When Nb3W2Mo4 (P-3m1, no. 164) is calculated with MS-PBEl (remark: doubtful), the N(E) within ~0.2 eV of E_F is 0.542 states/eV per atom.